Computed values

- PtIn16Nb15O48 (space group R3): r2SCAN+rVV10 rigidity modulus 22 GPa, tensile modulus 56 GPa
- Lu15ScO16Se8 (space group Cm), (120) surface: r2SCAN meta-GGA surface energy 0.75 J m⁻²
- CdZn2Te3 (space group Imm2), (130) surface: r2SCAN+rVV10 surface energy 0.52 J m⁻²
- Ag3CuCl4 (space group Pmn21): r2SCAN meta-GGA cell volume per atom 23.3 Å3/atom